Compound & System & Theory & Remark & Result \\
\hline
layered hexagonal AlN doped with 25 cat% Sc, held flat & pinned to the wurtzite polymorph's (0001) surface mesh, biaxial in-plane strain of +1%, cation disorder from a single Al$_{36}$Sc$_{12}$N$_{48}$ SQS & r²SCAN & not checked against measurements & lattice constant a 3.255 Å; lattice constant c 4.432 Å \\
copper cluster (n = 2) on a bare TiN(100) substrate & lowest-energy structure lying parallel to the surface & r²SCAN+rVV10 & - & shortest Cu-Cu distance within the cluster 2.27 Å; shortest distance to a surface N atom 1.92 Å; net Bader charge on the cluster -0.12 e; net Hirshfeld spin moment on the cluster 0.0 μB; adhesion energy against the free cluster frozen in this shape (positive if bound) 2.81 eV \\
P42/nmc-phase Hf$_{0.5}$Zr$_{0.5}$O$_2$ whose cation sites are 6.25% Ga and whose O sites are 1.56% vacant, the vacancies compensating the dopant & coherent with the (111) plane of the polar phase at 0% biaxial strain, in its own most stable orientation, one SQS supercell (Hf$_{15}$Zr$_{15}$Ga$_2$O$_{63}$) & r²SCAN+rVV10 & the tetragonal cell is distorted, and is tetragonal only on average & volume per cation site 33.25 Å³; mean in-plane stress (positive if tensile) 0.8 GPa \\
interstitial H near the interface of nitrided SiO2 on 4H-SiC(11-20) & 3.8 Å deep in the amorphous SiO$_2$ measured from interface #2, number of bonds: 1 to N for charge +1 e, 1 to Si for charge -1 e & HISS & one site in one model; its depth differs with its charge; the same calculation in HSE06 missed its lab check & transition level above valence band of 4H-SiC (+1/-1) 2.95 eV \\
bare Mo(110) versus amorphous TiO2 with 4.1 OH per nm² & initial uptake of tricarbonyl(cycloheptatriene)molybdenum with no inhibitor, precursor at 10 Pa & transition-state theory on optB88-vdW//r²SCAN+rVV10 (no better than guessing on published processes) & r2SCAN+rVV10 missed its lab check on sticking probabilities; first steps on ideal surfaces, not a film's selectivity; one patch of a glass that a learned potential made; the limits are for a further step that takes 1 s or no time; this approach missed its lab check on selectivity; uptake on Mo(110) may be too high & lower limit of log10 of the uptake rate on Mo(110) over that on TiO2 (150 °C) 1.4; lower limit of log10 of the uptake rate on Mo(110) over that on TiO2 (250 °C) 2.4; lower limit of log10 of the uptake rate on Mo(110) over that on TiO2 (350 °C) 3.1; upper limit of log10 of the uptake rate on Mo(110) over that on TiO2 (150 °C) 7.8; upper limit of log10 of the uptake rate on Mo(110) over that on TiO2 (250 °C) 10.0; upper limit of log10 of the uptake rate on Mo(110) over that on TiO2 (350 °C) 10.2 \\
an isolated pair of neutral V and Br atoms & lowest electronic state found, spin-unrestricted & scalar-relativistic Hartree-Fock & unlike r2SCAN's & net number of unpaired spins (0.35 Å apart) 2; net number of unpaired spins (0.9 Å apart) 4; net number of unpaired spins (1 Å apart) 6; net number of unpaired spins (1.3 Å apart) 2; net number of unpaired spins (1.4 Å apart) 2; net number of unpaired spins (1.5 Å apart) 4 \\
Ge–H bond-breaking reaction between the OH⁻ anion and the Ge model cluster GeH(GeH$_3$)$_2$-H with water as solvent & 2 extra explicit H2O, [etchant] = 1 M, associative pathway & ωB97M-V/SMD//B3LYP-D4 & this method missed its lab check; rough, as its top isn't a saddle; ωB97M-V's barriers for Ge and SiGe are far above those from measured etch rates & gas-phase electronic part of the Gibbs energy barrier at 25 °C 53.4 kJ/mol; continuum solvation part of the Gibbs energy barrier at 25 °C 16.5 kJ/mol; zero-point part of the Gibbs energy barrier at 25 °C -3.6 kJ/mol; thermal enthalpy part of the Gibbs energy barrier at 25 °C 3.2 kJ/mol; entropic (-TΔS) part of the Gibbs energy barrier at 25 °C 41.8 kJ/mol \\
beta-trisilicon tetranitride & Fe interstitial defect (Fe$_{i}$), total spin moment of 2 μB in the 0 charge state and 3 μB in the -1 charge state, with a metastable structure in the -1 charge state & r²SCAN & from an extrapolated curve; such values missed their lab check & relaxation energy (charge -1, from the geometry of charge 0) 1.14 eV; Huang Rhys factor (charge -1, from the geometry of charge 0) 27 \\